Ce2Sb (I4/mmm)
functional: r2SCAN meta-GGA
net magnetization: 1.1 μ_B/atom

VF3 (R-3c)
functional: HSE06+D3
net magnetization: 0.0 μ_B/atom

tellurium dioxide (P3121, trigonal)
functional: r2SCANh
net magnetization: 0.0 μ_B/atom

HgBF4 (P3m1)
functional: r2SCAN meta-GGA
net magnetization: 0.0 μ_B/atom

K2Ca2CuO2(CO3)2 (Ccce, orthorhombic)
functional: r2SCAN meta-GGA
net magnetization: 0.0 μ_B/atom

BaSrI3 (Cmc21)
functional: r2SCAN meta-GGA
net magnetization: 0.0 μ_B/atom

RbKTe (P63/mmc)
functional: r2SCAN+rVV10
net magnetization: 0.0 μ_B/atom

Hg2SiO4 (Fddd, orthorhombic)
functional: HSE06 hybrid DFT
net magnetization: 0.0 μ_B/atom